First-principles data

At the r²SCAN level, CrInCs2Br6 (Fm-3m) shows a density of 4.35 g/cm³ and a cohesive energy of 2.97 eV/atom.
According to r²SCAN, As3P (R3m) has a formation energy of 0.05 eV per atom.
At the optB86b-vdW level, BiGeTe3 (R3m) (non-spin-polarized) shows a formation energy of -0.10 eV per atom.
At the r²SCAN level, ScKOF2 (P4/mmm) shows a formation energy of -3.55 eV per atom.